DFT results

[DFT-PBEsol] InNa2AgO2 (I4mm) (remark: without LO-TO splitting): highest optical phonon frequency at Γ = 533 1/cm
[GFN1-xTB (tight binding)] TiMoS4 (P-6m2) (remark: doubtful: it relaxed to a cell whose proportions differ from the given one's by over 8%; without LO-TO splitting): highest optical phonon frequency at Γ = 396 1/cm
[PBE+D3(BJ)] 1T-PtSe2 (P-3m1), at 1 GPa (remark: without LO-TO splitting): highest optical phonon frequency at Γ = 218 1/cm
[EAM (force field)] γ-CuTi (No. 129), under an applied pressure of 3 GPa (remark: without LO-TO splitting): highest optical phonon frequency at Γ = 280 1/cm
[PET-OMat-S (machine-learned potential)] tetragonal Os₂TiMgC₄ (No. 99) (remark: without LO-TO splitting): highest optical phonon frequency at Γ = 1215 1/cm
[MACE-MPA-0 (machine-learned potential)] K2AgGaH6 (Fm-3m) (remark: without LO-TO splitting): highest optical phonon frequency at Γ = 1156 1/cm
[DFT-PBEsol] tetragonal NiCoSi₄ (No. 123) (remark: without LO-TO splitting): highest optical phonon frequency at Γ = 432 1/cm
[PET-OMat-S (machine-learned potential)] trigonal PbSiGe₂ (No. 156) (remark: without LO-TO splitting): highest optical phonon frequency at Γ = 342 1/cm
[GFN1-xTB (tight binding)] trigonal Ga₈As₇P (No. 156), biaxially strained by -1.6% in the (0001) plane (remark: without LO-TO splitting): highest optical phonon frequency at Γ = 323 1/cm
[PET-OMat-S (machine-learned potential)] FeCoPdNi (Pmmm) (remark: without LO-TO splitting): highest optical phonon frequency at Γ = 255 1/cm
[Stillinger-Weber (force field)] tetragonal Cd₄HgTe₅ (No. 82) (remark: without LO-TO splitting): highest optical phonon frequency at Γ = 200 1/cm
[rev-vdW-DF2] ZrN (P63/mmc), +1% uniaxial strain along [0001] (remark: without LO-TO splitting): highest optical phonon frequency at Γ = 616 1/cm